Calculated properties

Zr3W2Al3B (P63/mcm) | a learned potential, quasi-harmonic to first order, on a structure that the potential relaxed and DFT didn't | thermal expansion along c at 300 K by a learned potential: 4.4 10⁻⁶/K
KBH4 (potassium borohydride) (P6_3mc) | HSE | calculated band gap: 7.88 eV
In2Se3 (indium(III) selenide) (P31m), temperature: 300 | Boltzmann equation in PET-MAD, on a structure that the potential relaxed and DFT didn't | mean lattice thermal conductivity at 300 K by the Boltzmann equation in a learned potential: 0.93 W/(m K) | lattice thermal conductivity in its best direction at 300 K by the Boltzmann equation in a learned potential: 1.00 W/(m K) | lattice thermal conductivity in its worst direction at 300 K by the Boltzmann equation in a learned potential: 0.80 W/(m K) | ratio of the best direction's lattice thermal conductivity to the worst's at 300 K by the Boltzmann equation in a learned potential: 1.24 | mean lattice thermal conductivity with one isotope of each element at 300 K by the Boltzmann equation in a learned potential: 0.94 W/(m K) | mean width of the phonons, as a share of their frequency, at 300 K by the Boltzmann equation in a learned potential: 3.7 %; vs experiment: In2Se3 (α1, hexagonal): thermal conductivity 1.05 W/(m K) (300 K, lattice part)
orthorhombic antimony trisulfide | r²SCAN (remark: without LO-TO splitting) | highest zone-center phonon: 347 cm⁻¹